First-principles data

DFT (PBEsol) gives MgCoGeO4 (space group Imma) (+1% biaxial strain in the (010) plane) a net magnetic moment of 0.0 μB/atom.
DFT (PBE) gives Mn2HgS3 (space group Imm2) (spins alternating (001) planes) a net magnetic moment of 0.0 μB/atom.
DFT-LDA predicts that tetragonal ordered FeSe0.5Te0.5 (space group P4mm) has a net magnetic moment of 0.8 μB/atom.
optB88-vdW predicts that CsFe2SiAs (space group I4mm) (spins alternating (110) planes) has a net magnetic moment of 0.0 μB/atom.
DFT (PBEsol) gives cubic Al3TiN4 (space group P-43m) a net magnetic moment of 0.0 μB/atom.
PBE+D3(BJ) predicts that hexagonal VBiS4 (space group P-6m2) (FM state) has a net magnetic moment of 0.1 μB/atom.
DFT (PBEsol) gives tetragonal Li4Fe4As3Bi (space group P4mm) (uniaxial strain ∥ [001]: -0.8%) a net magnetic moment of 0.1 μB/atom.
r2SCAN meta-GGA gives rhombohedral BiGaFe3 (space group R-3m) ((0001) biaxial strain, ε = +1.6%) a net magnetic moment of 1.5 μB/atom.